Simulation summary

Ba$_3$Au$_9$Sn$_2$ intermetallic (Immm) by r2SCAN meta-GGA → bandwidth of hyperbolic dispersion 0.00 eV, mean interband ε″ (800–2500 nm) 42